Calculated properties

Calculations on guanajuatite (Bi₂Se₃) (start: r²SCAN, carriers: electrons) with G₀W₀@r2SCAN, with spin-orbit coupling where it matters, at 300 K yield a conduction-band density of states mass from G₀W₀ of 0.82 m_0.
Calculations on MgGa₂SiAs₄ (I4̄2m) (start: r²SCAN, carriers: electrons) with G₀W₀@r2SCAN, with spin-orbit coupling where it matters, at 300 K yield a conduction-band density of states mass from G₀W₀ of 0.16 m_0.